Simulation summary

Pt3PdSi4 in No. 8 by rMS-RPBEl (remark: doubtful: it includes the strain energy of another functional's geometry) => energy relative to the Pm order 1.629 meV/atom
ordered HgSe0.75S0.25 in No. 2 by LDA (remark: doubtful: it includes the strain energy of another functional's geometry) => energy relative to the Pm order -0.381 meV/atom
ordered Mg0.5Zn0.5O in No. 8 by PBEsol => energy relative to the Pm order 0.963 meV/atom
Pd2Ba2SeS3 in No. 5 by LDA (remark: doubtful: it includes the strain energy of another functional's geometry) => energy relative to the Pm order -1.828 meV/atom
Tl2LaAcTe3Se in No. 1 by r2SCAN+rVV10 (remark: doubtful: it includes the strain energy of another functional's geometry) => energy relative to the Pm order -3.471 meV/atom
SnAl2GaRhSc3Ge in No. 46 by vdW-DF2 (remark: doubtful: it includes the strain energy of another functional's geometry) => energy relative to the Pm order 1.470 meV/atom
MoW3Te8 in P-1 by HSE12s (remark: doubtful: it includes the strain energy of another functional's geometry) => energy relative to the Pm order 0.326 meV/atom
Li2C2N2SeS in No. 1, P1 order with 67% unlike pairs by HSE06 => energy relative to the Pm order -0.366 meV/atom
Cd3PbS4 in No. 9 by PBE0 (remark: doubtful: it includes the strain energy of another functional's geometry) => energy relative to the Pm order -4.762 meV/atom
SrBaH2Br4 in No. 1, P1 order with 50% unlike pairs by HSE06 => energy relative to the Pm order 4.846 meV/atom
ordered InTe0.25S0.75 in No. 4 by HSE06 (remark: doubtful: it includes the strain energy of another functional's geometry) => energy relative to the Pm order -2.990 meV/atom
In3GaTeSe2S in P1 by PET-OMAD-S (machine-learned potential) (remark: doubtful: it includes the strain energy of another functional's geometry) => energy relative to the Pm order 7.840 meV/atom